Q: What does transition-state theory on r2SCAN+rVV10 give for the reaction Si3H8(g) + H* → SiH3* + Si2H6(g) (exchange with a surface group; the molecule's Si atom gives one of its own H atoms to the leaving group, and takes the surface's) at a surface Si atom that is rebonded to a step on stepped Si(001)-2x1:H surface, SB steps, rebonded edge structure (A = 4.73 nm² per surface cell) (remark: not checked against measurements; a lower path may exist)?
A: The log10 of the rate constant in s⁻¹ from the adsorbed state at 800 °C is 3.7 and the log10 of the rate constant in s⁻¹ from the adsorbed state at 1000 °C is 5.1.